When the reaction N2H4* → 2 NH2* on Ir(211) precovered with 1.6 (EtCp) per nm² (1.82 nm² cell) is calculated with RPBE//rev-vdW-DF2, the activation barrier relative to the adsorbed reactant is 0.12 eV and the reverse E_a relative to isolated adsorbed products is 2.63 eV. When the reaction MoCp(CO)2(NO)* → Mo(cyclo[CCHCHCHCH])(CO)2(NO)* + H* on Mo(110) precovered with 9.1 CO per nm² (lateral cell area: 1.75 nm²) is calculated with optB88-vdW//rev-vdW-DF2 (remark: the same calculation in rev-vdW-DF2 missed its lab check on clean surfaces' barriers; an adsorbed state may be short-lived; the barrier may be too high, as the path starts above the reactants' lowest state; the layer rearranges into a higher form than its reference, and a lower one may exist), the activation barrier relative to the adsorbed reactant is 2.93 eV. When H transfer from adsorbed cyclo[CH2CH2CHCHCH] to the Rh(100) surface to form adsorbed cyclopentadiene is calculated with r2SCAN+rVV10//rev-vdW-DF2 (remark: the same calculation in rev-vdW-DF2 missed its lab check), the activation barrier relative to the adsorbed reactant is 0.15 eV.